Calculated properties

Within PBE, ScZnInO4 (R3m) is found to have a direction-averaged hole mass mh (harmonic mean) of 2.043 m_e.
A 2D sheet of BiSc3Se2Te4 was studied in PBE, where its direction-averaged hole mass mh (harmonic mean) equals 0.452 m_e.
Within AM05, MgZn5O6 (P3m1) is found to have a direction-averaged hole mass mh (harmonic mean) of 0.637 m_e.
Within r2SCAN+D3(BJ)-ATM, TiSnGeSiO8 (No. 1) (remark: doubtful) is found to have a direction-averaged hole mass mh (harmonic mean) of 3.642 m_e.
A 2D sheet of 2H-WSSe (1 layer thick) was studied in PBE (remark: doubtful), where its direction-averaged hole mass mh (harmonic mean) equals 0.440 m_e.
Within LDA, CuInW2O8 (No. 15) is found to have a direction-averaged hole mass mh (harmonic mean) of 1.710 m_e.
A 2D sheet of Bi2Te3 (No. 166) (1 layer thick) was studied in LDA, where its direction-averaged hole mass mh (harmonic mean) equals 0.554 m_e.
Sc6InGa2N9 (P-31m) was studied in LDA (remark: doubtful), where its direction-averaged hole mass mh (harmonic mean) equals 0.538 m_e.
Within PBE, Be4Zn6SeS3Te6 (Pm) is found to have a direction-averaged hole mass mh (harmonic mean) of 0.277 m_e and an alloy formation enthalpy from the Cm parent compounds Be2Zn3Se2Te3 and Be2Zn3S2Te3 of -3.866 meV atom⁻¹.
Within PW91, ScIn3Ga2Al2O12 (No. 146) (remark: doubtful) is found to have a direction-averaged hole mass mh (harmonic mean) of 3.115 m_e.
A 2D sheet of Hf2ZrS6 (No. 148) (1 layer thick) was studied in PBE+D3(BJ), where its direction-averaged hole mass mh (harmonic mean) equals 0.255 m_e.
Within PBEsol, In2GaAl3SbAs5 (No. 8) is found to have a direction-averaged hole mass mh (harmonic mean) of 0.106 m_e and an alloy formation enthalpy from the Cm parent compounds In2GaAl3Sb6 and In2GaAl3As6 of 11.04 meV atom⁻¹.
Within PBE+rVV10L, a 2D sheet of molybdomenite (PbSeO3) (1 layer thick) (remark: doubtful) is found to have a direction-averaged hole mass mh (harmonic mean) of 2.381 m_e.
Within PBE+D3(BJ), SbI3Cl5F3 (No. 1) (remark: doubtful) is found to have a direction-averaged hole mass mh (harmonic mean) of 5.232 m_e.
Al3InGa2As6 (No. 1) was studied in PBEsol+D3(BJ), where its direction-averaged hole mass mh (harmonic mean) equals 0.156 m_e.
NaBiSO (I41md) was studied in PBE, where its direction-averaged hole mass mh (harmonic mean) equals 0.306 m_e.